Simulation summary

At the DFT (PBE) level, In8N5As3 in Pm shows a ρ_calc of 6.218 g/cm³, a nearest-neighbor distance averaged over all atoms of 2.279 Å, a lattice constant a of 6.241 Å, a unit-cell parameter b of 7.682 Å, a c-axis lattice parameter of 6.759 Å and a β (conventional cell) of 90.39 degrees.
At the DFT (PBE) level, Ni4AlSi in P-6m2 shows a ρ_calc of 7.078 g/cm³, a nearest-neighbor distance averaged over all atoms of 2.349 Å, a lattice constant a of 3.973 Å, a c-axis lattice parameter of 4.974 Å and a mean bond length between the Al site and its 11 nearest neighbours of 2.505 Å.